First-principles data

According to HSE06, Sr-substituted wurtzite Zn$_{0.67}$Mg$_{0.33}$O (16.7% cation-site substitution) (zero stress, single Zn$_{24}$Mg$_{16}$Sr$_{8}$O$_{48}$ SQS, monodomain state) (remark: not checked against measurements) has a 33 component of the piezoelectric stress tensor e of 1.48 C m⁻², a 31 component of the piezoelectric stress tensor e of -0.46 C m⁻², a 15 component of the piezoelectric stress tensor e of -0.46 C m⁻² and a thin-film piezoelectric stress constant e31,f (clamped) of -1.29 C m⁻².

At the LDA level, polar orthorhombic (Pca21) Hf0.5Zr0.5O2 with Si on 6.25% of the cation sites and Ce on 6.25% of the cation sites (stress-free, one quasi-random Hf14Zr14Si2Ce2O64 cell, single domain, axis 1 the long one and 3 along the polarization as counted from fluorite) (remark: not checked against measurements) shows a 33 component of the piezoelectric stress tensor e of -2.14 C m⁻², a 31 component of the piezoelectric stress tensor e of -0.92 C m⁻², a 32 component of the piezoelectric stress tensor e of -1.89 C m⁻², a 15 component of the piezoelectric stress tensor e of -0.06 C m⁻² and a 24 component of the piezoelectric stress tensor e of 0.94 C m⁻².

According to LDA, polar orthorhombic (Pca21) HfO$_{2}$ with Gd on 12.5% of the cation sites and compensating vacancies on 3.12% of the O sites (single-domain (111) epitaxial film at 0% in-plane biaxial strain, single Hf$_{28}$Gd$_{4}$O$_{62}$ SQS, 1 ∥ long axis, 3 ∥ polarization defined relative to the fluorite phase) (remark: not checked against measurements) has a 33 component of the piezoelectric stress tensor e of -0.81 C m⁻², a 31 component of the piezoelectric stress tensor e of 0.05 C m⁻², a 32 component of the piezoelectric stress tensor e of -0.95 C m⁻², a 15 component of the piezoelectric stress tensor e of 0.31 C m⁻² and a 24 component of the piezoelectric stress tensor e of 0.78 C m⁻².